Calculated properties

r2SCAN+rVV10 gives Cs₃Ag₂BaBr₉ (P-3m1) a real part of the dielectric function at 633 nm of 1.0 and an imaginary relative permittivity (2nk) at 633 nm of 2.1. r2SCAN gives TiCoB (Pnma) a real part of the dielectric function at 633 nm of 6.8 and an imaginary relative permittivity (2nk) at 633 nm of 28. r2SCAN predicts that AuAs (P4₂/mmc) has a real part of the dielectric function at 633 nm of 4.9 and an imaginary relative permittivity (2nk) at 633 nm of 17. r2SCAN+rVV10 predicts that Sr₂InAs₂ (Cmc2₁) has a real part of the dielectric function at 633 nm of 8.9 and an imaginary relative permittivity (2nk) at 633 nm of 5.7. r2SCAN+rVV10 gives La₆SbAs₃S₂ (C2/m) a real part of the dielectric function at 633 nm of 7.9 and an imaginary relative permittivity (2nk) at 633 nm of 4.7. r2SCAN predicts that AgAu₆Al₂ (Amm2) has a real part of the dielectric function at 633 nm of -17 and an imaginary relative permittivity (2nk) at 633 nm of 17. r2SCAN gives LaHfNbIr2 (I-4m2) a real part of the dielectric function at 633 nm of 3.5 and an imaginary relative permittivity (2nk) at 633 nm of 24. r2SCAN predicts that WNi9Al2 (P4/mmm) has a real part of the dielectric function at 633 nm of -5.4 and an imaginary relative permittivity (2nk) at 633 nm of 33. r2SCAN predicts that HfMoAg (P4/nmm) has a real part of the dielectric function at 633 nm of 12 and an imaginary relative permittivity (2nk) at 633 nm of 27. r2SCAN predicts that Hf₂Co₂Al (Immm) has a real part of the dielectric function at 633 nm of -0.13 and an imaginary relative permittivity (2nk) at 633 nm of 25. r2SCAN predicts that Ba3Bi2CdO9 (P-3m1) has a real part of the dielectric function at 633 nm of 4.7 and an imaginary relative permittivity (2nk) at 633 nm of 1.9. r2SCAN predicts that CaY3Pd4 (P4/mmm) has a real part of the dielectric function at 633 nm of -8.2 and an imaginary relative permittivity (2nk) at 633 nm of 8.6. r2SCAN gives YZrP2 (R-3m) a real part of the dielectric function at 633 nm of 5.8 and an imaginary relative permittivity (2nk) at 633 nm of 7.3. r2SCAN gives InSe₂ (Cmcm) a real part of the dielectric function at 633 nm of 8.9 and an imaginary relative permittivity (2nk) at 633 nm of 5.1. r2SCAN predicts that SrZn₂SnGe (I4mm) has a real part of the dielectric function at 633 nm of 5.5 and an imaginary relative permittivity (2nk) at 633 nm of 25. r2SCAN predicts that NiSbP (P213) has a real part of the dielectric function at 633 nm of 12 and an imaginary relative permittivity (2nk) at 633 nm of 42. r2SCAN predicts that Sc₂Ni₂Ga (Immm) has a real part of the dielectric function at 633 nm of -0.30 and an imaginary relative permittivity (2nk) at 633 nm of 18. r2SCAN gives Ca6In5Ga (Cmmm) a real part of the dielectric function at 633 nm of -11 and an imaginary relative permittivity (2nk) at 633 nm of 11. r2SCAN gives SrIrGa (P-6m2) a real part of the dielectric function at 633 nm of -0.22 and an imaginary relative permittivity (2nk) at 633 nm of 25. r2SCAN gives ErCo₂B₂ (I4/mmm) a real part of the dielectric function at 633 nm of 1.9 and an imaginary relative permittivity (2nk) at 633 nm of 17. r2SCAN gives Ca4PdCu3 (Pmm2) a real part of the dielectric function at 633 nm of -8.8 and an imaginary relative permittivity (2nk) at 633 nm of 13. r2SCAN gives GaZr₄S₈ (F-43m) a real part of the dielectric function at 633 nm of 3.9 and an imaginary relative permittivity (2nk) at 633 nm of 0.91. r2SCAN+rVV10 gives Cu₂HgGeTe₂Se₂ (Fmm2) a real part of the dielectric function at 633 nm of 8.7 and an imaginary relative permittivity (2nk) at 633 nm of 7.3. r2SCAN gives YGa₂Al₂ (I4/mmm) a real part of the dielectric function at 633 nm of -5.3 and an imaginary relative permittivity (2nk) at 633 nm of 25.